Simulation summary

Task: estimate the r2SCAN+U result for cobalt palladium zirconium oxide (CoPdZrO6) in Pca21.
Answer: formation energy per atom -1.71 eV per atom

Q: What does r2SCAN+U give for Cs2PbFeI5F in Cm?
A: The signed distance to the hull of all other phases (positive above) is 92 meV/atom.

Task: estimate the r2SCAN+rVV10 result for iridium molybdenum telluride (IrMo5Te8) in P1 (nonmagnetic calculation).
Answer: volume 25.4 Å³ per atom

Q: What does r2SCAN+rVV10 give for yttrium aluminum tin oxide (YAlSnO5) in Pbam?
A: The net spin moment is 0.00 μ_B/atom.

Q: What does r2SCAN+U+rVV10 give for VN2O7 in P-1?
A: The formation energy per atom is -0.94 eV per atom.

Q: What does r2SCAN+rVV10 give for Sn2GeAs4 in C2/m?
A: The computed bandgap is 0.23 eV.

Q: What does r²SCAN give for copper scandium oxide (CuSc3O5) in P63/mmc?
A: The formation energy per atom is -2.96 eV per atom.

Task: estimate the HSE result for frankdicksonite (BaF2).
Answer: computed bandgap 8.76 eV
In experiments on BaF2 (Fm-3m), the band gap is 10.6 eV.

Task: estimate the r²SCAN result for manganese germanide (MnGe) in P4/mmm.
Answer: formation energy per atom -0.03 eV per atom

Task: estimate the r2SCAN+rVV10 result for Te2S3 in P1.
Answer: volume 29.7 Å³ per atom

Q: What does r²SCAN give for calcium carbide (CaC2) in P2?
A: The volumetric mass density is 2.19 g/cc, the signed distance to the hull of all other phases (positive above) is 157 meV/atom and the cohesion energy is 5.85 eV per atom.
Measurements on CaC2 (I4/mmm) find a density of 2.2 g/cm³ (298 K).

Task: estimate the GGA-PBEsol result for Mo2CrSi2 in P4/mbm.
Answer: shear modulus 108 GPa and E-modulus 276 GPa

Task: estimate the HSE result for NiInO3 in R3 (remark: the magnetic order is undecided).
Answer: largest atomic magnetic moment 1.66 μB, Js 0.22 T and energy of the lowest non-ferromagnetic order relative to the ferromagnetic state 1 meV per magnetic atom

Q: What does GGA-PBEsol give for the (101) surface of Li-Ni-Pd compound LiNiPd2 in P4/mmm?
A: The surface energy σ is 1.80 J/m^2.

Task: estimate the r²SCAN result for SrTi3Ag5 in Pmma.
Answer: formation energy per atom -0.10 eV per atom

Task: estimate the r2SCAN+rVV10 result for GaTiSbO6 in Imm2.
Answer: formation energy per atom -2.37 eV per atom